Simulation summary

formula	functional	remark	result
β-Ga₂O₃/β-AlGaO₃ on β-Al₁.₂₅In₀.₂₅Ga₀.₅O₃(001)	a dielectric-dependent hybrid+SOC	-	conduction-band offset (β-AlGaO₃ minus β-Ga₂O₃) 0.942 eV; computed band gap of β-Ga₂O₃ 5.149 eV; computed band gap of β-AlGaO₃ 6.187 eV
monolayer PbFI stacked on monolayer MoSSe	r2SCAN+rVV10	-	interlayer binding energy per unit area 12.85 meV/Å^2; interlayer spacing 3.681 Å; interface dipole -0.079 eV
rutile iridium oxide (101)/monoclinic Ba₂ZnO₃(001) stack	r2SCAN+rVV10	this method failed a lab check: work of separation	W_sep 1.41 J m-2
copper(111)/monolayer germanium monosulfide junction	r2SCAN+rVV10	-	Wad (unrelaxed) 1.081 J m-2; interfacial spacing 2.298 Å; WF of the contact 4.972 eV; vacuum level shift on adding the 2D layer -0.590 eV
HfS₃ homobilayer	r2SCAN+rVV10	-	interfacial normal stiffness 64.7 GPa/nm; shear-mode force constant per unit area 19.6 GPa/nm; vertical separation Δz from the lower layer's top atom to the upper layer's bottom atom 3.038 Å
Ti₂Ga/gallium nitride (000-1) interface	r2SCAN	-	interfacial energy per unit area (γ_int) -0.75 J m-2
Ir(111) on CoSi2(111) (fluorite structure)	r2SCAN+rVV10	this method failed its lab check	W_sep 4.45 J m-2; adhesion work (no more than twice the surface energy of the metal) 4.45 J m-2; contact angle 58 deg
chalcopyrite silver aluminum telluride (110)/monoclinic arsenic telluride (201) stack	r2SCAN+rVV10	-	W_sep 0.23 J m-2; d_min (film–substrate) 2.72 Å; interface dipole 0.52 eV
γ′-Cu₃Al(001)/orthorhombic scandium monogermanide (001) stack	r2SCAN+rVV10	-	W_sep 2.23 J m-2; d_min (film–substrate) 2.48 Å; work function difference (Cu₃Al minus ScGe) 1.01 eV
silver niobate/SrSn₀.₅Ti₀.₅O₃ on AgNbO₃(001)	a dielectric-dependent hybrid+SOC	-	valence-band offset (AgNbO₃ minus SrSn₀.₅Ti₀.₅O₃) 1.103 eV; computed band gap of AgNbO₃ 2.263 eV; computed band gap of SrSn₀.₅Ti₀.₅O₃ 5.260 eV
tetragonal zirconium trialuminide (101)/cubic YAG(110) stack	r2SCAN+rVV10	-	d_min (film–substrate) 1.73 Å
titanium dioxide (001) (anatase structure)–tin(100) interface	r2SCAN+rVV10	this method failed a lab check: a work of adhesion's change between two substrates	W_sep 0.67 J m-2; adhesion work (no more than twice the surface energy of the metal) 0.67 J m-2; contact angle 82 deg